Ti2YGe2 in I4/mmm, No. 139 / r2SCAN meta-GGA / CIELAB lightness L* 75 / CIE 1976 a* coordinate -2 / CIELAB yellow-blue coordinate b* 4 / CIE 1976 a,b chroma 4